Within r2SCAN+rVV10, the band of the torsion of CH3 bonded to N (mixed with the skeletal bend at Hf bonded to three N and two O; rock of CH3 bonded to N; 2 modes per cell) at the reacting site after the step B-O-H* + Hf(NMe2)4 → B-O-Hf(NMe2)3* + HNMe2 (earlier: BCl3 binds at O-H and loses Cl as HCl, then H2O replaces the grafted group's Cl with OH, releasing HCl (twice)) on α-cristobalite SiO2(101) with a single-silanol density of 4.9 nm⁻² (in-plane cell area of 1.6 nm²) (remark: such values missed their lab check in r2SCAN+rVV10; the product may have lower forms; less sure, as it couples to atoms that were held) is found to have a lower end of the band's harmonic frequency range of 329 cm-1 and a max. harmonic freq. in the band of 339 cm-1.